Calculated properties

According to rev-vdW-DF2, the band of the Si-O stretch of OH bonded to Mg and Si (3 modes per cell) at the reacting site after the step Mg-O-H* + HfCl4 → Mg-O-HfCl3* + HCl (earlier: MgCp2 binds at O-H and loses Cp as CpH, then H2O replaces the grafted group's Cp with OH, releasing CpH) on α-cristobalite SiO2(101) with 4.9 single silanols per nm² (1.6 nm² cell) (remark: the product may have lower forms) has a mean bond length ⟨r⟩ of the stretching bonds of 1.661 Å.
At the r²SCAN+rVV10 level, the band of the antisymmetric C-H stretch of CH3 bonded to Si (the lower in wavenumber of 2 such; one mode per cell) at the reacting site after the step SiMe3(NMe2) → SiMe3* + NMe2* on β-Si3N4(0001) with no adsorbed species (1.5 nm² surface cell) (remark: the product may have lower forms) shows a mean bond length ⟨r⟩ of the stretching bonds of 1.095 Å and a Cartesian IFC between the bonded atoms in the bond direction of 29.8 eV/Å².
According to r²SCAN+rVV10, the band of the Ge-B stretch of BH2 bonded to Ge (one mode per cell) at the reacting site after the step BH3(g) → BH2* + H* (at two bonded surface atoms (bare Ge and bare Ge)) on Si(110) with adsorbed H covering the rest of the surface (1.3 nm² surface cell) (remark: the product may have lower forms) has a mean bond length ⟨r⟩ of the stretching bonds of 2.000 Å and a Cartesian IFC between the bonded atoms in the bond direction of 12.3 eV/Å².
At the r²SCAN+rVV10 level, the band of the antisymmetric Ru-O stretch of O bonded to three Ru (2 modes per cell) at the reacting site after the step OMe* → O* + CH3* (earlier: OMe is adsorbed alone) on bare Ru(0001) (1.0 nm² cell) (remark: the product may have lower forms) shows a mean bond length ⟨r⟩ of the stretching bonds of 1.993 Å and a Cartesian IFC between the bonded atoms in the bond direction of 9.4 eV/Å².